First-principles data

compound  symmetry  theory  cell volume per atom [Å³ per atom]
cesium manganese fluoride (Cs2MnF8)  Pnma, no. 62  r²SCAN+rVV10  16.6
CaSHI  P6_3mc, no. 186  r²SCAN+rVV10  27.0
PrTeCl  P4/nmm  r²SCAN+rVV10  27.6
cadmium zinc beryllium selenide (Cd24ZnBe7Se32)  P-43m, no. 215  r²SCAN+rVV10  25.3